First-principles data

Calculations on B on the Si site at the (114)[11̄0] symmetric tilt grain boundary in C11b MoSi₂ (Si substitutional site, 2.6 Å off the boundary plane, 1 solute/0.81 nm²) with r2SCAN (remark: not checked against measurements) yield an energy change on moving the solute from a substitutional site in bulk MoSi₂ to the segregation site of -0.41 eV.
Calculations on the C-for-Si substitution at the coincidence interface of TiN(001) on tetragonal MoSi₂(110) (interfacial solute density of one atom per 1.06 nm², 6:12 surface cells in coincidence at 1.7°, TiN side strained by 2.7% and -3.8%) with r2SCAN (remark: not checked against measurements; an idealized interface, with no sites tried inside the TiN) yield an impurity segregation energy at the most favourable site with respect to a substitutional lattice site in bulk MoSi₂ (negative = exothermic) of -2.22 eV.